1. cubic CdS (F4̄3m), biaxially strained by +3% in the (111) plane, cell otherwise fixed: DD-PBE0 calculated lowest direct band-gap energy E_dir 1.838 eV [observed: unstrained CdS (cubic, F-43m): band gap = 2.5 eV (direct)]
2. BaFe₂PAs (I4mm), under uniaxial strain of +1.5% in the [100] direction, other dimensions fixed: HSE06 hybrid DFT calculated energy gap 0.00 eV
3. MoCr₈ (I4/mmm): PET-OMat-S (machine-learned potential) frequency of the lowest Γ-point optical mode (negative values denote imaginary frequencies) 157.9 cm^-1
4. TiNiSi₄ (P4/mmm), biaxially strained by +1.6% in the (100) plane: r2SCAN meta-GGA cell volume per atom 14.9 A^3/atom
5. Al₃GaTiO₈ (Cm): DFT (PBEsol) ε∞ (isotropic average) 3.941, long-wavelength refractive index n∞ averaged over polarisation directions 1.985
6. Zr₂TiNi (P4/mmm): EAM (force field) elastic stiffness constant C44 73.82 GPa, Poisson's ratio νH in the Hill approximation 0.337, polycrystalline longitudinal sound velocity 5.083 km/s, speed of sound (shear waves, polycrystal) 2.518 km/s, θD from the mean sound velocity 321.5 K
7. YAg₄Zn₂ (I4/mmm): HSE06 hybrid DFT electronic DOS in a window of about ±0.4 eV centered on the Fermi energy 0.384 states/eV per atom, highest phonon frequency at q = 0 for the cell used in the calculation 196.2 cm^-1
8. AlTaO₄ (I4₁/a): r2SCAN meta-GGA static dielectric constant ε0 20.6
9. ZrSe₂ (R3̄m), cell parameters taken from ZrS₂: EV93 electronic DOS in a window of about ±0.2 eV centered on the Fermi energy 0.080 states/eV per atom
10. FrK₃F₄ (Cmmm): HSE06+BSE Eb (lowest direct exciton) 1.310 eV, energy of the first bright exciton 5.799 eV, refractive index at 589 nm including excitonic effects 1.533
11. ordered Hf₀.₂Ti₀.₈S₀.₈Se₁.₂ (P3m1), -2.4% axial strain in the [11̄00] direction: HSE06+D3(BJ) calculated energy gap 0.00 eV
12. Y₆Si₃Te₂S (C2/m): TM cell volume per atom 25.1 A^3/atom